Simulation summary

hexagonal gallium(III) nitride, Li-B pair (LiGa–BGa), charge -1, C1 symmetry, local vibrational mode: the 2nd highest of 9; r2SCAN meta-GGA (remark: may lie within the host's longitudinal optical band); isotope shift of the harmonic wavenumber (¹⁰B in place of ¹¹B at the defect's B): 14.7 cm-1